ScNi (Pm-3m) / the RPA on a reaction (on r²SCAN's orbitals) / energy given off on taking up H2 by the RPA 1.62 eV per molecule